Calculations on neutral scandium on the copper site in Sc$_5$Fe$_2$Cu in Fmmm, #69 (supercell size: 32 atoms, reference: pure elements) with vdW-DF-C09 (remark: doubtful: it includes the strain energy of another functional's geometry) yield a formation energy of 1.91 eV. With GGA-PBEsol, we obtain for neutral hydrogen at an interstitial site in HgZn$_4$S$_5$ in I$\bar{4}$, #82 (supercell size: 30 atoms, reference: pure elements) a formation energy of 1.72 eV. Calculations on a neutral missing vanadium atom (next to 7 Mo and 7 V) in V$_3$Mo$_2$ in R$\bar{3}$m, #166 (35-atom cell, Mo-rich growth conditions) with GGA-PBEsol yield a formation energy of 3.27 eV. With PET-OMat-S (machine-learned potential), we obtain for a neutral Sn vacancy in Rh2PtSn in P4/mmm (32-atom cell, from the pure elements) a formation energy of 3.47 eV. Calculations on a neutral missing tellurium atom (site 6 of 6) in Hg$_5$ZnTe$_6$ in P3m1, #156 (supercell size: 48 atoms, reference: pure elements) with r2SCAN+D4 (remark: doubtful: it includes the strain energy of another functional's geometry) yield a formation energy of 1.53 eV. Calculations on neutral Pd_Te in AuPd2Te6 in P-31m (supercell size: 27 atoms, reference: pure elements) with PET-OMAD-S (machine-learned potential) yield a formation energy of 0.32 eV. With r2SCAN meta-GGA, we obtain for neutral oxygen at an interstitial site in Ru$_5$Co in R32, #155 (24-atom cell, Ru-rich growth conditions) (remark: doubtful: it includes the strain energy of another functional's geometry) a formation energy of 1.34 eV. With GGA-PBEsol, we obtain for neutral V_K (site 1 of 2) in LaK2RbI6 in R3 (supercell size: 30 atoms, reference: pure elements) a formation energy of 4.18 eV.